Compound; Space group; System; Theory; Remark; Work function Φ [eV]
HfTa2Nb2; -; (0001) film, about 10 Å thick (on the ordered crystal's own axes), with Mo for the outermost Ta; rev-vdW-DF2; -; 4.5
tetragonal Ti2Pt2GaSb(110); I-42d, no. 122; 6.4 Å thick; r2SCAN; -; 4.3
Pd2Ni6N; -; (111) surface slab, ~8 Å thick, indexed on the ordered crystal's axes, outermost Ni replaced by Cu; HSE06; doubtful; 4.7
monoclinic Au4Sn2Bi3(001); C2/m, no. 12; 8.1 Å thick; r2SCAN+SOC; -; 4.3
VPd3; -; (111) film, about 11 Å thick, with Pt for the outermost Pd; rMS-RPBEl; -; 5.1
RhSn2; Fm-3m; (111) surface, 10.9 Å film; r2SCAN+SOC; -; 4.5
Mg2CuAl; -; (0001) surface slab, ~13 Å thick, indexed on the ordered crystal's axes, outermost Mg replaced by Cd; vdW-DF3-opt2; -; 3.9
La2AsBi; R-3m; (10-10) surface, 7.7 Å film; PBEsol; -; 3.0
cubic MgPd2Cu(110); Fm-3m, no. 225; 10.7 Å thick; PBEsol; -; 4.4
gadolinium tritelluride; -; Br_{Te} defect (6-fold site) in a sheet, site fraction 1/24; PBEsol; doubtful; 4.8
CoMnS3; P21/m; (010) surface, 8.2 Å film; LDA; doubtful; 5.4
triclinic InGa3PSb3(010); P1, no. 1; 6.4 Å thick; PBEsol; -; 4.8